DFT results

At the WC level, the (100) surface of TiSiO4 (Cmmm) (9.4 Å film) (remark: doubtful: it includes the strain energy of another functional's geometry) shows a surface energy of 0.9 J m⁻².
According to DFT (LDA), the (11-20) surface of MgSnSSe (R3m) (3.9 Å film) has a surface energy of 0.3 J m⁻².